Simulation summary

orthorhombic NbW(010) [Cmmm, #65], 11.3-Å-thick slab by DFT-PBEsol → E_vac − EF 4.69 eV
C49 HfGe2(001), 9.4-Å-thick slab by MS2 → E_vac − EF 4.24 eV
monoclinic Ti5NbN6(100) [C2/m, #12], 9.0-Å-thick slab by DFT-r2SCAN → E_vac − EF 3.14 eV
monoclinic TiO(010), 6.2-Å-thick slab by DFT-PBEsol → E_vac − EF 2.87 eV [measured: TiO (phase not stated): work function 4.7 eV (photoemission spectroscopy)]
orthorhombic Ti4VN5(001) [Immm, #71], 7.4-Å-thick slab by DFT (LDA) → E_vac − EF 3.40 eV
monoclinic TaSnSe4 [P2/m, #10], sheet, 2 ML by DFT (LDA) → E_vac − EF 5.62 eV
monoclinic Sb2SeTe2(010) [Pm, #6], 6.3-Å-thick slab by DFT-PBE → E_vac − EF 4.36 eV
orthorhombic HfTiSi4(110) [F222, #22], 8.5-Å-thick slab by DFT-PBEsol → E_vac − EF 4.17 eV
tetragonal CsAgF3(100) [I4/mcm, #140], 12.6-Å-thick slab by WC → E_vac − EF 6.31 eV
orthorhombic NaMnH4(010) [Cmmm, #65], 6.8-Å-thick slab by DFT-PBE → E_vac − EF 4.55 eV
CoNiSi2 [Pmn21], (010) surface, 5.2 Å film by DFT-r2SCAN → E_vac − EF 5.04 eV
tetragonal BaNiS2(100) [P4/nmm, #129], 4.3-Å-thick slab by DFT-PBEsol → E_vac − EF 4.05 eV